Compound, Symmetry, System, Theory, Result
monoclinic Ta3LaO9, P2_1/m, (111) facet, DFT (r2SCAN), "molecular H2 adsorption energy (DFT, r2SCAN) -0.16 eV"
Be8PbGe7As4P12, P1, -, r²SCANh, volume per atom 18 Å^3/atom
Mn6Ga29, P-1, -, DFT (r2SCAN), magnetic moment 0.0 μ_B/atom
Fe31Pd32P, I4/mmm, -, DFT (r2SCAN), maximum local magnetic moment 3.32 Bohr magnetons; μ_0M_s 1.45 T; unsigned degree of spin polarisation at E_F 54 %; magnetic energy difference ΔE = E_other − E_FM (lowest-energy other order) 25 meV per magnetic atom
trigonal Mg2BaP2, P-3m1, (10-11) facet, the study of adsorption in HSE06+D4 (starting from r²SCAN+rVV10's structures), CO adsorption energy (HSE06+D4) -0.42 eV
monoclinic IrMg2CuO6, P2_1/c, -, DFT (r2SCAN), incompressibility 132 GPa
orthorhombic Cr2ZnMg28CaO32, Fmmm, -, hybrid DFT (HSE06), calculated band gap 2.6 eV
rhombohedral MoMg3O6, R3, -, r²SCAN+rVV10, density 4.24 g/cm^3; formation energy ΔE_cp relative to the most competing phases 43 meV per atom; atomisation energy per atom 5.54 eV/atom